Simulation summary

We ran transition-state theory with Eckart tunneling on ωB97M-V//ωB97X-D3(BJ) on the protonolysis reaction Co(CH₂CHCH₂)(CO)₃(g) + HCOOH(g) → Co(HCOO)(CO)₃(g) + CH₃CHCH₂(g) (remark: this method missed its lab check on rates; needs a change of spin, so may be far slower) and found that its log10 of the reaction probability per collision (100 °C, triplet path, high-pressure limit) is -12.2, its log10 of the reaction probability per collision (200 °C, triplet path, high-pressure limit) is -10.4, its log10 of the reaction probability per collision (300 °C, triplet path, high-pressure limit) is -9.2 and its log10 of the reaction probability per collision (400 °C, triplet path, high-pressure limit) is -8.3.

When the gas-phase reaction Si(OCH3)3(CH2CH2CH3) + B(OH)(OSiH3)2 → Si(OCH3)2(CH2CH2CH3)(OB(OSiH3)2) + CH3OH (second reactant: a molecular model of boron's hydroxyl; surface modeled: silica) is calculated with transition-state theory with Eckart tunneling on ωB97M-V//ωB97X-D3(BJ) (remark: not checked against measurements), the log10 of the reaction probability per collision (100 °C, high-pressure limit) is -18.9, the log10 of the reaction probability per collision (200 °C, high-pressure limit) is -16.5, the log10 of the reaction probability per collision (300 °C, high-pressure limit) is -14.9 and the log10 of the reaction probability per collision (400 °C, high-pressure limit) is -13.8.